First-principles data

crystal, space group, case, method, remark, lowest eigenvalue of the elastic dipole tensor (positive for lattice expansion) [eV], intermediate eigenvalue of the elastic dipole tensor (positive for lattice expansion) [eV], largest principal value of the elastic dipole tensor (positive for lattice expansion) [eV]
Nb (niobium), "Im-3m, cubic", "Si-vacancy complex (Si_Nb–V_Nb), most stable configuration on the diffusion path", r²SCAN, the same calculation in PBEsol missed its lab check, -16.2, -16.2, -13.1